First-principles data

defect chalcopyrite In₂HgSe₄, negative charge carriers (e⁻) / HSE06 with spin–orbit coupling / Seebeck coefficient (1e+18 cm⁻³ doping, 600 K) -329 μV/K / Seebeck coefficient (1e+19 cm⁻³ doping, 600 K) -151 μV/K / Seebeck coefficient (1e+20 cm⁻³ doping, 600 K) -47 μV/K
α-LiAlO2 in R-3m, electrons / r2SCAN with spin–orbit coupling / Seebeck coefficient (1e+18 cm⁻³ doping, 600 K) -504 μV/K / Seebeck coefficient (1e+19 cm⁻³ doping, 600 K) -308 μV/K / Seebeck coefficient (1e+20 cm⁻³ doping, 600 K) -132 μV/K
LiOH·H₂O in C2/m, monoclinic, p-type carriers / HSE06 with spin–orbit coupling / Seebeck coefficient (1e+18 cm⁻³ doping, 600 K) 847 μV/K / Seebeck coefficient (1e+19 cm⁻³ doping, 600 K) 649 μV/K / Seebeck coefficient (1e+20 cm⁻³ doping, 600 K) 451 μV/K / Seebeck coefficient (1e+21 cm⁻³ doping, 600 K) 255 μV/K
SiAsS in P-1, electrons / r2SCAN with spin–orbit coupling / Seebeck coefficient (1e+18 cm⁻³ doping, 600 K) -622 μV/K / Seebeck coefficient (1e+19 cm⁻³ doping, 600 K) -424 μV/K / Seebeck coefficient (1e+20 cm⁻³ doping, 600 K) -232 μV/K / Seebeck coefficient (1e+21 cm⁻³ doping, 600 K) -84 μV/K
La2Ti4O11 in C2/c, electrons / HSE06 with spin–orbit coupling (remark: The electrons are so heavy that they may hop rather than move in bands, which the calculation assumes) / Seebeck coefficient (1e+18 cm⁻³ doping, 600 K) -771 μV/K / Seebeck coefficient (1e+19 cm⁻³ doping, 600 K) -573 μV/K / Seebeck coefficient (1e+20 cm⁻³ doping, 600 K) -374 μV/K / Seebeck coefficient (1e+21 cm⁻³ doping, 600 K) -172 μV/K
RbAsO₂ in Pbcm, orthorhombic, negative charge carriers (e⁻) / HSE06 with spin–orbit coupling / Seebeck coefficient (1e+18 cm⁻³ doping, 600 K) -788 μV/K / Seebeck coefficient (1e+19 cm⁻³ doping, 600 K) -590 μV/K / Seebeck coefficient (1e+20 cm⁻³ doping, 600 K) -392 μV/K / Seebeck coefficient (1e+21 cm⁻³ doping, 600 K) -195 μV/K
spinel Al₂CdS₄, negative charge carriers (e⁻) / r2SCAN with spin–orbit coupling / Seebeck coefficient (1e+18 cm⁻³ doping, 600 K) -586 μV/K / Seebeck coefficient (1e+19 cm⁻³ doping, 600 K) -389 μV/K / Seebeck coefficient (1e+20 cm⁻³ doping, 600 K) -204 μV/K / Seebeck coefficient (1e+21 cm⁻³ doping, 600 K) -70 μV/K
NiErBC in P4/nmm, tetragonal, negative charge carriers (e⁻) / r2SCAN with spin–orbit coupling (remark: The undoped crystal's own electrons and holes change the coefficient by 10 μV/K or more up to 10²¹ per cm³ at 300 K, up to 10²¹ at 600 K and up to 10²¹ at 900 K, and the second set's often at heavier doping and lower temperature too. Those values, of which some even have their sign reversed, hang on the overlap, and on giving electrons and holes the same relaxation time. r2SCAN can close a real gap) / Seebeck coefficient (1e+18 cm⁻³ doping, 600 K) -4 μV/K / Seebeck coefficient (1e+19 cm⁻³ doping, 600 K) -4 μV/K / Seebeck coefficient (1e+20 cm⁻³ doping, 600 K) -3 μV/K / Seebeck coefficient (1e+21 cm⁻³ doping, 600 K) -1 μV/K